Formula & Space group & System & Functional & Remark & Result \\
\hline
rhombohedral In2ScYN4 & R-3m & -1.5% [11-20] uniaxial strain & PBEsol & - & volume 12.5 Å³ per atom \\
β-cristobalite SiO2 & Fd-3m & +1% biaxial strain in (111), no Poisson relaxation & non-SCC DFTB (tight binding) & - & energy relative to the unstrained cell 3.782 meV/atom; mean in-plane stress, positive in tension 3.666 GPa \\
rhombohedral YLa5O9 & R3 & - & MACE-MPA-0 (machine-learned potential) & - & formation energy -3.60 eV per atom \\
hexagonal-diamond Ge & - & +1.2% (0001) biaxial strain & GFN1-xTB (tight binding) & - & lowest optical phonon at the zone centre (negative if imaginary) 50.19 cm⁻¹ \\
HfSc & Cmmm & - & LDA (VWN) & - & theoretical band gap 0.00 eV \\
beta-SrSi2 & I41/amd & -3% (110) biaxial strain & PBEsol & - & density of states within about 0.2 eV of the Fermi level 0.299 states/eV per atom \\
tetragonal Cd3SeTe2 & I-4m2 & -1.2% [100] uniaxial strain & PBEsol & - & hole mass (harmonic mean over directions) 0.119 m_e; energy relative to the unstrained cell 0.683 meV/atom; uniaxial stress, positive in tension -0.505 GPa \\
InSbSTe2 & - & free-standing 2D crystal & revTPSS & doubtful & ionization potential 5.86 eV \\
tetragonal NbHfO4 & P-4m2 & - & revTPSS & - & density of states within about 0.2 eV of the Fermi level 0.652 states/eV per atom \\
rhombohedral ordered Mg0.5Cd0.5S & R-3m & -2.4% [11-20] uniaxial strain & PBE & doubtful & mean electron effective mass 0.29 electron masses \\
tetragonal Ag6AuPd & P4/mmm & -2.4% biaxial strain in (001), no Poisson relaxation & LAK & - & density of states within about 0.2 eV of the Fermi level 0.223 states/eV per atom \\
Zn2SSe & R3m & - & PBEsol & - & volume 20.8 Å³ per atom \\